Calculated properties

rev-vdW-DF2 predicts that cyclo[C(CH2CH3)CH2CH2CH2CH2]* → cyclo[C(CH2CH3)CH2CH2CH2CH]* + H* on Rh(100) (remark: this method missed its lab check) has an activation barrier from the adsorbed reactant of 0.08 eV.